Calculated properties

Within r2SCAN, the (111) surface of La2BeGeO6 in Fm-3m is found to have an E_surf of 0.94 J/m^2. cubic perovskite MoSrO3(221) was studied in r2SCAN, where its E_surf equals 1.48 J/m^2. Within r2SCAN, Cu2AgPSe4(001) in I-42m (remark: may be polar) is found to have an E_surf of 0.64 J/m^2. The (021) surface of C4N4S3 in Pbcn was studied in r²SCAN+rVV10, where its E_surf equals 0.18 J/m^2. Al2Cd2C(01-12) in R-3m was studied in r2SCAN, where its E_surf equals 0.95 J/m^2. Within r2SCAN, Co4GeB(001) in Pnma is found to have an E_surf of 1.50 J/m^2. Within r²SCAN+rVV10, Bi5LaS8(001) in Pm is found to have an E_surf of 0.14 J/m^2. Within r2SCAN, Ta3TiLiN5(012) in Pmm2 is found to have an E_surf of 2.38 J/m^2. Within r2SCAN, the (10-11) surface of Hf10Ge7 in P-31m is found to have an E_surf of 1.85 J/m^2. YKCs2H6(11-20) in R-3m was studied in r2SCAN (remark: perhaps lowered by a distortion), where its E_surf equals 0.20 J/m^2. NaNO3(110) in P4332 was studied in r²SCAN+rVV10, where its E_surf equals 0.16 J/m^2. The (100) surface of Ir2Te3Se3 in Pmn21 was studied in r²SCAN+rVV10 (remark: may be polar), where its E_surf equals 0.79 J/m^2. Within r²SCAN+D4, 2H-MoS2(0001) in P63/mmc is found to have an E_surf of 0.17 J/m^2. Pt4Co5(110) in I4/mmm was studied in r2SCAN, where its E_surf equals 1.86 J/m^2. The (01-13) surface of RaPb2TeSe2 in P-3m1 was studied in r²SCAN+rVV10, where its E_surf equals 0.40 J/m^2. AuCu2O4(010) in C2/c was studied in r²SCAN+U+rVV10, where its E_surf equals 1.34 J/m^2. The (01-18) surface of Zr4C3N in R-3m was studied in r2SCAN, where its E_surf equals 1.66 J/m^2. Within r²SCAN+rVV10, the (110) surface of La2Sn in I4/mmm is found to have an E_surf of 0.89 J/m^2. ZnFe5(110) in P4/mmm was studied in r2SCAN, where its E_surf equals 2.22 J/m^2. Within r2SCAN, the (211) surface of YAg8Al4 in I4/mmm is found to have an E_surf of 1.22 J/m^2. Nb7NiS16(010) in P2/m was studied in r²SCAN+rVV10, where its E_surf equals 0.19 J/m^2. ZrMgAc2Te6(010) in P21/c was studied in r²SCAN+rVV10, where its E_surf equals 0.60 J/m^2. The (311) surface of TaNbCu2Al2 in Amm2 was studied in r2SCAN, where its E_surf equals 2.30 J/m^2. The (31-1) facet of graţianite (MnBi2S4) was studied in r²SCAN+rVV10, where its E_surf equals 0.53 J/m^2. Ti2C(01-11) in P-3m1 was studied in r2SCAN, where its E_surf equals 2.15 J/m^2. Within r2SCAN, SnNaRbGeO5(110) in P21/c is found to have an E_surf of 0.50 J/m^2. The (0001) surface of CsTi3GaSb4 in P6/mmm was studied in r²SCAN+rVV10, where its E_surf equals 0.29 J/m^2. Within r2SCAN, Be5Ge2Si3N10(010) in Pna21 is found to have an E_surf of 2.37 J/m^2. Within r²SCAN+rVV10, the (111) surface of Zr3TiO in Pm-3m is found to have an E_surf of 2.10 J/m^2. Within r²SCAN+rVV10, the (132) surface of Sm3Ru2In in Cmcm (remark: perhaps lowered by a distortion) is found to have an E_surf of 1.18 J/m^2. Cu27Se16(101) in Pmm2 was studied in r2SCAN (remark: perhaps lowered by a distortion), where its E_surf equals 0.40 J/m^2. Within r2SCAN, ZnBa2N2(211) in I4/mmm is found to have an E_surf of 0.49 J/m^2.